DFT results

[optB86b-vdW] ZrTi2N3 (P-3m1, trigonal), ordered P-3m1 structure with 17% unlike-atom pairs (remark: doubtful: it includes the strain energy of another functional's geometry): total energy with respect to the P-3m1 configuration with 33% unlike-atom pairs = 1.245 meV per atom